DFT results

PdK2Te2 (#71) was studied in vdW-DF-cx (remark: doubtful: it includes the strain energy of another functional's geometry), where its ΔEf equals -0.82 eV per atom.
Within HSE06, LaZn3Si (I4mm) (remark: doubtful: it includes the strain energy of another functional's geometry) is found to have a ΔEf of -0.49 eV per atom.